First-principles data

With DFT-PBEsol, we obtain for Hf at the W position in scheelite strontium tungstate (I4_1/a) (12.5% Hf doping) a M_tot per cell of 2 μB and a max. atomic spin moment ms of 0.344 μB.
Calculations on Ta at the Cu position in delafossite ScCuO2 (R-3m) (1 out of 7) with PBEsol+SOC yield a M_tot per cell of 1.988 μB, a max. atomic spin moment ms of 0.862 μB and a largest magnitude of the atomic orbital moment μL of 0.075 μB.
With rVV10, we obtain for Ag substituting for W in 2H-WS2 (P63/mmc) (1 in 8) (remark: doubtful) a M_tot per cell of 0.194 μB and a max. atomic spin moment ms of 0.029 μB.
With DFT-r2SCAN, we obtain for S at the Cl position in a sheet of tungsten dichloride dioxide (WO2Cl2) (25% S doping) a M_tot per cell of 1 μB and a max. atomic spin moment ms of 0.659 μB.
With r2SCAN+D3(BJ)-ATM, we obtain for a neutral native Al interstitial in ordered Ba0.5Sr0.5Al2O4 (P-31m) (supercell size: 42 atoms) a M_tot per cell of 1 μB and a max. atomic spin moment ms of 0.099 μB.
With DFT-HSE06, we obtain for Sc at the Mo position (site 4 of 5) in a sheet of ordered MoSe1.6Te0.4 (20% Sc doping) (remark: doubtful) a M_tot per cell of 0.500 μB and a max. atomic spin moment ms of 0.292 μB.
Calculations on In at the Hf position (site 2 of 2) in Ba4Hf3S10 (I4/mmm) (1 out of 6) with DFT-r2SCAN (remark: doubtful: the moment doesn't fit the electron count, so bands are partly filled on this k-mesh) yield a M_tot per cell of 0.745 μB and a max. atomic spin moment ms of 0.055 μB.
With DFT-PBEsol, we obtain for Fe at the Zn position in CZTS (Cu2ZnSnS4) (I-42m) (1 out of 4) a M_tot per cell of 3.999 μB and a max. atomic spin moment ms of 2.932 μB.
With DFT-r2SCAN, we obtain for F at the C position in copper(I) tetracyanoborate (CuBC4N4) (P-43m) (1 out of 16) a M_tot per cell of 1 μB.
Calculations on a neutral H interstitial defect in SrCu2GeS4 (P3_221) (supercell size: 24 atoms) with BEEF-vdW (remark: doubtful: the moment doesn't fit the electron count, so bands are partly filled on this k-mesh) yield a M_tot per cell of 0.747 μB and a max. atomic spin moment ms of 0.142 μB.
With DFT-PBEsol, we obtain for S at the Cl position (site 3 of 3) in a sheet of VNICl3 (16.7% S doping) (remark: doubtful) a M_tot per cell of 0.090 μB and a max. atomic spin moment ms of 0.019 μB.
With BEEF-vdW, we obtain for FeIr3Ag2Rh10 (Pmm2) (close pair) (remark: doubtful) a M_tot per cell of 3.808 μB.
Calculations on a neutral Ga vacancy (next to 1 In and 3 S) in In4Ga4S3Se5 (P3m1) (48-atom cell) with HSE06+D3(BJ) (remark: doubtful) yield a M_tot per cell of 0.500 μB and a max. atomic spin moment ms of 0.041 μB.
With MGGAC, we obtain for a neutral vacant Pb site (next to 2 S and 2 Se) in PbCd3S3Se (Cm) (supercell size: 32 atoms) (remark: doubtful) a M_tot per cell of 0.276 μB and a max. atomic spin moment ms of 0.028 μB.
With DFT-r2SCAN, we obtain for Ge substituting for W in D019 WCo3 (P63/mmc) (1 in 6) (remark: doubtful) a M_tot per cell of 8.483 μB.
With HISS, we obtain for neutral antisite I on the Mn sublattice in Rb2MnI6 (Fm-3m) (supercell size: 36 atoms) a M_tot per cell of 10 μB and a max. atomic spin moment ms of 4.356 μB.
With rVV10, we obtain for a neutral H interstitial defect in hafnium tetraiodide (HfI4) (P-1) (supercell size: 30 atoms) a M_tot per cell of 1 μB and a max. atomic spin moment ms of 0.196 μB.
With DFT (LDA), we obtain for a neutral Cl interstitial in AgTl2CrCl6 (C2/m) (30-atom cell) a M_tot per cell of 8 μB and a max. atomic spin moment ms of 2.954 μB.
With r2SCAN+rVV10, we obtain for Ca substituting for Cu in CuCNS (P63mc) (1 in 8) (remark: doubtful) a M_tot per cell of 0.312 μB and a max. atomic spin moment ms of 0.007 μB.
With WC, we obtain for Sc at the Nb position in rhombohedral perovskite potassium niobate (1 out of 7) (remark: doubtful) a M_tot per cell of 1.912 μB.
With DFT (LDA), we obtain for Ga substituting for Si in ZnSiO3 (Ibam) (1 in 8) a M_tot per cell of 0.998 μB and a max. atomic spin moment ms of 0.397 μB.
Calculations on a neutral vacant U site in U2AsN2 (P-3m1) (supercell size: 30 atoms) with HISS yield a M_tot per cell of 12 μB and a max. atomic spin moment ms of 1.471 μB.
Calculations on Hf at the Nb position in lithium niobate (LiNbO3) (Pm) (1 out of 6) with TM yield a M_tot per cell of 1 μB and a max. atomic spin moment ms of 0.606 μB.
Calculations on Nb substituting for Ti in BaTiS4 (C2/c) (1 in 8) with DFT (LDA) yield a M_tot per cell of 1 μB and a max. atomic spin moment ms of 0.482 μB.